Computed values

formula & space group & functional & result & measured \\
\hline
B2 CoAl & Pm-3m & DFT (PBE) & electronic DOS in a window of about ±0.2 eV centered on the Fermi energy 0.441 states/eV per atom; average Fermi velocity 3.130 10⁵ m/s; modulus of rigidity (Hill average) 109.4 GPa; polycrystalline Young's modulus (Hill) 272.8 GPa; C11 279.8 GPa; C12 129.7 GPa & Young's modulus = 294 GPa (B2) \\
ordered PbMo0.5W0.5O4 & I-4 & vdW-DF2 & me* 1.27 m0 & - \\